Simulation summary

| crystal | symmetry | system | method | average outward displacement of the defect's nearest neighbors [angstrom] | max. displacement of host atoms [angstrom] |
|---|---|---|---|---|---|
| MnF2 | Pbcn | neutral Mn vacancy, 24-atom cell | DFT-HSE06 | 0.252 | 0.366 |
| SrCoGe₂ | R3̄m, rhombohedral | neutral germanium vacancy (V_Ge), supercell size: 32 atoms | DFT-r2SCAN | -0.043 | 0.115 |
| CdSn₇O₈ | Amm2, orthorhombic | neutral tin vacancy (V_Sn) (site 5 of 5), supercell size: 32 atoms | r2SCAN+D3(BJ) | 0.154 | 0.173 |
| Nb₂Mo₄IrAl | Pm, monoclinic | neutral niobium vacancy (V_Nb) (site 1 of 2), supercell size: 32 atoms | DFT-r2SCAN | -0.039 | 0.155 |
| In₅Al₃P₃As₅ | Pm, monoclinic | neutral arsenic-on-phosphorus antisite defect (As_P) (next to 4 In), supercell size: 32 atoms | DFT-HSE06 | 0.055 | 0.067 |
| Ta₅NbRu₆ | C2/m, monoclinic | neutral ruthenium vacancy (V_Ru) (next to 2 Nb, 5 Ru and 6 Ta), supercell size: 24 atoms | DFT-r2SCAN | -0.028 | 0.148 |
| GdSF | P4/nmm | neutral F vacancy, 24-atom cell | DFT-PBEsol | 0.002 | 0.086 |
| ZrNiSi | Pnma, orthorhombic | neutral silicon vacancy (V_Si), supercell size: 24 atoms | DFT-r2SCAN | -0.029 | 0.152 |
| SnSi₅CGe₅ | Pmm2, orthorhombic | neutral silicon vacancy (V_Si) (site 1 of 5), supercell size: 48 atoms | DFT-r2SCAN | -0.231 | 0.370 |
| FrTl₂F₇ | Cmmm, orthorhombic | neutral fluorine vacancy (V_F) (5-fold site), supercell size: 30 atoms | DFT-r2SCAN | -0.107 | 0.615 |
| CsAgSiAs₂ | C2/m, monoclinic | neutral arsenic vacancy (V_As), supercell size: 30 atoms | DFT-r2SCAN | -0.418 | 1.038 |
| CdHg2Zn3Se6 | Pmm2 | neutral Se vacancy (site 3 of 6), 24-atom cell | DFT-r2SCAN | -0.228 | 1.625 |
| PbHgZn2Te4 | Pmm2 | neutral Te vacancy (next to 2 Hg and 2 Zn), 32-atom cell | DFT-HSE06 | 0.044 | 0.882 |
| LuSi₂NbO₈ | I4̄, tetragonal | neutral lutetium vacancy (V_Lu), supercell size: 60 atoms | DFT-HSE06 | 0.121 | 0.202 |
| Cu3Au-type MnPd₃ | - | neutral palladium-on-manganese antisite defect (Pd_Mn), supercell size: 32 atoms | DFT-r2SCAN | 0.006 | 0.006 |
| Ti₂Mn₄Al₃ | P3̄m1, trigonal | neutral titanium-on-aluminum antisite defect (Ti_Al) (next to 8 Mn and 6 Ti), supercell size: 36 atoms | DFT-PBEsol | -0.006 | 0.056 |